| compound | space group | case | experiment | theory | remark | surface energy [J/m²] |
|---|---|---|---|---|---|---|
| wurtzite mercuric sulfide(11-20) slab | - | slab thickness = 6.2 Å | - | rSCAN | doubtful: it includes the strain energy of another functional's geometry | 0.15 |
| Ni2GeSi | P21 | (001) surface, 4.6 Å film | - | GGA-PBE | doubtful: it includes the strain energy of another functional's geometry | 0.56 |
| monoclinic ordered Ta₀.₅Nb₀.₅P₂(010) slab | Cm, no. 8 | slab thickness = 4.9 Å | - | PET-OMat-S (machine-learned potential) | - | 1.72 |
| α-cristobalite silicon dioxide(001) slab | - | slab thickness = 10.6 Å | SiO2 (amorphous): mean surface energy = 0.259 J/m² (296 K, surface enthalpy, dried precipitated silica gel, heat of solution calorimetry) | PBE+D3(BJ) | doubtful: it includes the strain energy of another functional's geometry | 1.99 |
| hexagonal titanium(0001) slab | P6/mmm, no. 191 | slab thickness = 10.3 Å | Ti (P63/mmc): mean surface energy = 1.7 J/m² | GGA-PBEsol | - | 2.67 |
| monoclinic ordered Ta₀.₅Nb₀.₅As₀.₅P₀.₅(010) slab | Pc, no. 7 | slab thickness = 4.8 Å | - | GGA-PBEsol | - | 1.95 |
| CoAgAl2 | P4/mmm | (110) surface, 6.0 Å film | - | PET-OMat-S (machine-learned potential) | - | 1.35 |
| tetragonal LaRuSi₃(100) slab | I4mm, no. 107 | slab thickness = 8.5 Å | - | rev-vdW-DF2 | doubtful: it includes the strain energy of another functional's geometry | 1.49 |
| Fe3Al | Fm-3m | (110) surface, 8.1 Å film | - | GGA-PBE | - | 2.13 |
| IrTe2 | Pa-3 | (001) surface, 9.8 Å film | - | PET-OMat-S (machine-learned potential) | - | 0.36 |
| ilmenite cadmium titanium oxide(10-11) slab | R-3, no. 148 | slab thickness = 17.3 Å | - | r²SCAN | doubtful: it includes the strain energy of another functional's geometry | 1.20 |
| L10 NiCu(110) slab | - | slab thickness = 8.7 Å | - | EAM (force field) | - | 1.68 |